Calculated properties

HSEsol run on CuSn₄Se₄I (P3m1, #156) finished: magnetic moment = 0.00 μ_B/atom
DFT (r2SCAN) run on LiMg2Cu3 (P63/mmc) finished: modulus of rigidity = 39 GPa, modulus of elasticity = 100 GPa
hybrid DFT (HSE06) run on HgTe₂ (P4̄2₁m, #113) finished: calculated minimum vertical gap between the valence and conduction bands = 1.61 eV
DFT (r2SCAN) run on Cr2C (Pbcn) finished: modulus of rigidity = 109 GPa, modulus of elasticity = 260 GPa
DFT (r2SCAN) run on NdZn₂Si₂ (I4/mmm, #139) (remark: 4f moments left out) finished: magnetic moment = 0.00 μ_B/atom
the Boltzmann equation for a metal (on r²SCAN's electron-phonon coupling, with PBEsol's spin-orbit correction) run on alpha-ditantalum carbide (P3̄m1, #164), spin-orbit: if heavy finished: ρ_ph(300 K) from r2SCAN with any SOC correction = 26.74 μΩ-cm, lowest principal value of ρ_e-ph at room temperature from r2SCAN with any correction for spin-orbit interaction = 21.85 μΩ-cm, r2SCAN electrical resistivity anisotropy ratio (max/min, including any SOC correction) = 1.38, electron MFP at room temperature (r²SCAN, incl. SOC correction if any) = 14.0 nm, Drude transport lifetime τ_tr at room temperature = 24.6 fs, line resistivity at 8 nm linewidth and 300 K (square cross-section, r2SCAN with any spin-orbit coupling correction) = 55.1 μΩ-cm
an optimally tuned hybrid (PBE-based) run on MgZnSi₂P₄ (P2₁, #4) finished: tuned short-range Fock exchange fraction α = 25.1 %, spread of the Wannier function used for tuning = 2.94 Å²
r²SCAN+rVV10 run on La₄Mg₂P₃S₂ (P3̄m1, #164) finished: enthalpy of formation = -1.77 eV atom⁻¹
DFT (r2SCAN) run on PdPtGa₂ (P3̄m1, #164) finished: enthalpy of formation = -0.62 eV atom⁻¹
DFT (r2SCAN) run on MgAg₂Sn (Fm3̄m, #225), (331) slab finished: WF = 4.48 eV
DFT (r2SCAN) run on Na4Al2TaNbO10 (Pm) finished: calculated density = 4.43 g cm⁻³, cohesive energy = 5.81 eV atom⁻¹
Boltzmann equation in PET-MAD, on a structure that the potential relaxed and DFT didn't run on Mg₂SeS (P4̄m2, #115), temperature: 300 finished: orientationally averaged κ_ph at room temperature from the BTE with MLIP force constants = 21.80 W/mK, highest principal lattice thermal conductivity at room temperature from the Peierls–Boltzmann equation with a machine-learned force field = 23.53 W/mK, κ_L along the lowest-κ direction at room temperature (MLIP, BTE) = 18.32 W/mK, max/min LTC anisotropy at room temperature (MLIP-BTE) = 1.28, mean lattice contribution to the thermal conductivity at room temperature with all elements monoisotopic (Boltzmann equation, machine-learnt potential) = 23.47 W/mK, mean relative phonon linewidth at room temperature (BTE, machine-learning potential) = 0.65 %